DFT-HSE06 predicts that an O vacancy in amorphous InGaZnO4 of low density (5.24 g/cm³) (mean over sites) (remark: a learned potential made the glass; probably too shallow; leaves out levels buried in the valence band, so may be too shallow) has an ε$_{def}$ − E$_{CBM}$ (occupied Kohn-Sham level), q = 0 of -1.71 eV.